Compound, Symmetry, Case, Functional, Remark, Result
Mg2InBi, "Pmmn, No. 59", "Cd_In defect, 1 out of 8", N12, -, electronic DOS in a window of about ±0.4 eV centered on the Fermi energy 0.444 states/eV per atom
Fe13Ir3, "P4/mmm, No. 123", -, r2SCAN, -, electronic DOS in a window of about ±0.4 eV centered on the Fermi energy 0.550 states/eV per atom; spin polarization near EF -34.53 %; maximum site-projected spin moment 2.992 μ_B
ZnIn4Ga5, "P1, No. 1", -, BEEF-vdW, -, electronic DOS in a window of about ±0.4 eV centered on the Fermi energy 0.397 states/eV per atom
Y3TaPt12, "P4/mmm, No. 123", "V_Y^0 defect (site 1 of 2), periodic cell with 32 atoms", HISS, -, electronic DOS in a window of about ±0.4 eV centered on the Fermi energy 0.435 states/eV per atom
PdIn, "C2/m, No. 12", -, HSE06, -, electronic DOS in a window of about ±0.4 eV centered on the Fermi energy 0.308 states/eV per atom
TiNb2Ru4Al, "R-3m, No. 166", "Hg_Al defect, 1 out of 4", r2SCAN, -, electronic DOS in a window of about ±0.4 eV centered on the Fermi energy 0.564 states/eV per atom
Ni6Zn2C, "Fm-3m, No. 225", "Al_Zn defect, 1 out of 8", LDA, -, electronic DOS in a window of about ±0.4 eV centered on the Fermi energy 0.379 states/eV per atom
Zr4C2SbS, "P-6m2, No. 187", "V_Zr^0 defect (site 2 of 2), periodic cell with 32 atoms", LDA, -, electronic DOS in a window of about ±0.4 eV centered on the Fermi energy 0.382 states/eV per atom
D0c Pt3Al, -, "Nb_Al defect, 12.5% Nb substitution", LDA, -, electronic DOS in a window of about ±0.4 eV centered on the Fermi energy 0.517 states/eV per atom
TaNb4VC3, P3m1, "neutral Ta interstitial, 36-atom cell", PBEsol, -, electronic DOS in a window of about ±0.4 eV centered on the Fermi energy 0.548 states/eV per atom
Co7Cu3, "P3m1, No. 156", -, vdW-DF-cx, -, electronic DOS in a window of about ±0.4 eV centered on the Fermi energy 0.871 states/eV per atom; spin polarization near EF -46.66 %; maximum site-projected spin moment 1.556 μ_B
SnW2MoS8, "Pmm2, No. 25", -, BEEF-vdW, -, electronic DOS in a window of about ±0.4 eV centered on the Fermi energy 0.207 states/eV per atom
LaRhZn11, "P-1, No. 2", "V_Zn^0 defect (next to 2 La, 1 Rh and 9 Zn), periodic cell with 26 atoms", PBEsol, -, electronic DOS in a window of about ±0.4 eV centered on the Fermi energy 0.408 states/eV per atom
Ti3WMo2B4, "Amm2, No. 38", "Mo_Ti^0 defect (12-fold site), periodic cell with 30 atoms", AM05, -, electronic DOS in a window of about ±0.4 eV centered on the Fermi energy 0.356 states/eV per atom
Fe6B2Si, "Immm, No. 71", -, HSE06, -, electronic DOS in a window of about ±0.4 eV centered on the Fermi energy 0.300 states/eV per atom; spin polarization near EF -30.73 %; maximum site-projected spin moment 2.932 μ_B
Ti3TaGe2Si6, "C222, No. 21", "V_Ge^0 defect, periodic cell with 24 atoms", PBEsol, -, electronic DOS in a window of about ±0.4 eV centered on the Fermi energy 0.443 states/eV per atom
Zr3AlS, Cmcm, "neutral Al-on-S antisite, 30-atom cell", r²SCAN+SOC, -, electronic DOS in a window of about ±0.4 eV centered on the Fermi energy 0.633 states/eV per atom
Sc5AsTe5, "C2/m, No. 12", -, r²SCAN+SOC, -, electronic DOS in a window of about ±0.4 eV centered on the Fermi energy 0.404 states/eV per atom
PdAl, "P213, No. 198", "Mg_Pd defect, 6.25% Mg substitution", r2SCAN, -, electronic DOS in a window of about ±0.4 eV centered on the Fermi energy 0.173 states/eV per atom
YAu4, "C2/m, No. 12", "Ag_Au defect, 1 out of 24", OFR2, -, electronic DOS in a window of about ±0.4 eV centered on the Fermi energy 0.282 states/eV per atom
Hf3Ge2, P4/mbm, "Co substituting for Hf (4-fold site), 1 in 18", PBEsol, -, electronic DOS in a window of about ±0.4 eV centered on the Fermi energy 0.636 states/eV per atom; spin polarization near EF -4.57 %; net spin magnetic moment per cell 1.587 μ_B; maximum site-projected spin moment 1.489 μ_B
ordered NbW2.5Mo2.5, "C2/m, No. 12", -, rMS-RPBEl, -, electronic DOS in a window of about ±0.4 eV centered on the Fermi energy 0.452 states/eV per atom
YCuC, "P42/mmc, No. 131", -, PBEsol, -, electronic DOS in a window of about ±0.4 eV centered on the Fermi energy 0.381 states/eV per atom
ordered Ta0.25Nb0.75Co2Ga, "Pm-3m, No. 221", -, BEEF-vdW, -, electronic DOS in a window of about ±0.4 eV centered on the Fermi energy 0.416 states/eV per atom; spin polarization near EF 28.17 %; maximum site-projected spin moment 1.008 μ_B
PtPd9Sn2, "P4/mmm, No. 123", -, PBEsol, -, electronic DOS in a window of about ±0.4 eV centered on the Fermi energy 0.910 states/eV per atom
Fe15GaGe4, "P4/mmm, No. 123", -, r2SCAN, -, electronic DOS in a window of about ±0.4 eV centered on the Fermi energy 0.466 states/eV per atom; spin polarization near EF -3.92 %; maximum site-projected spin moment 2.742 μ_B
C15 YbRh2, -, "Ag_Rh defect, 1 out of 16", r2SCAN, 4f moments left out, electronic DOS in a window of about ±0.4 eV centered on the Fermi energy 0.821 states/eV per atom; net spin magnetic moment per cell 0.001 μ_B; maximum site-projected spin moment 0.000 μ_B
Ca2Pd3Sb, P63/mmc, "Sn substituting for Sb, 1 in 6", AM05, -, electronic DOS in a window of about ±0.4 eV centered on the Fermi energy 0.487 states/eV per atom
V2CS2, "P-3m1, No. 164", "v_C^0 defect, periodic cell with 35 atoms", LDA, -, electronic DOS in a window of about ±0.4 eV centered on the Fermi energy 0.492 states/eV per atom
ZrPS, "C2/m, No. 12", "Se_S defect, 1 out of 10", r2SCAN, -, electronic DOS in a window of about ±0.4 eV centered on the Fermi energy 0.167 states/eV per atom
ScSe, "P63/mmc, No. 194", -, LDA, -, electronic DOS in a window of about ±0.4 eV centered on the Fermi energy 0.697 states/eV per atom
Co3Pt2NiSi3, P3m1, "In substituting for Si (next to 7 Co and 1 Pt), 1 in 12", r2SCAN, -, electronic DOS in a window of about ±0.4 eV centered on the Fermi energy 0.659 states/eV per atom